Ti2Ru2In (P4/mbm, no. 127); GGA-PBEsol (remark: doubtful: two programs disagree under PBEsol); refractive index at 589 nm: 3.337
TaRuNi4 (F-43m, no. 216); DFT-LDA; magnetic moment: 0.2 μB/atom